Calculated properties

MgZrWO₆ [P4₂nm, tetragonal] by r²SCAN + spin-orbit coupling → electronic band gap at the r2SCAN+SOC level 2.81 eV
KLiFeBr₅ [C2/c, monoclinic] by r²SCAN+U+rVV10 shifted to the HSE06 gap → refractive index extrapolated to infinite wavelength 1.88, electronic dielectric constant 3.52, real refractive index (589 nm) 2.04, zero-frequency electronic birefringence Δn(0) 0.067, Δn(589 nm) 0.149, threshold energy for direct absorption of 1 per micrometer 2.51 eV
TiRh₅P [P4/mmm, tetragonal] by r2SCAN → mean net atomic charge of Ti from Bader analysis 1.58 e, mean net atomic charge of Rh from Bader analysis -0.31 e, mean net atomic charge of P from Bader analysis -0.02 e
MgHf [R-3m, rhombohedral] by r2SCAN → CIELAB lightness L* 84, color coordinate a* -6, color parameter b* 0.00, colour coordinate C* (CIELAB) 6
Sc₃Rh₄Ge [P4/mmm, tetragonal] by r2SCAN → occupation n_4p per Ge atom 2.9, mean energy of the filled germanium 4p states measured from the Fermi level -4.24 eV
Pd2GaSb [P21/c] by r2SCAN → computed electronic band gap E_g with SOC included 0.00 eV
SrRh₆Sn₃Si [P-6m2, hexagonal] by r2SCAN → d_NN(Rh–Si) 2.43 Å, d_NN(Rh–Sn) 2.65 Å, d_NN(Sr–Sn) 3.22 Å
La3Fe8B6 [Fmmm] by r2SCAN → heat of formation -0.2 eV per atom